According to r²SCAN, a sheet of Ge2SSe (-1% biaxial strain in its plane) (remark: doubtful: it relaxed to a cell whose proportions differ from the given one's by over 8%; without LO-TO splitting) has an ω_max(Γ) of 344 cm-1.

At the MACE-MPA-0 (machine-learned potential) level, Mg2GeO2Se2 [Cm] (remark: without LO-TO splitting) shows an ω_max(Γ) of 695 cm-1.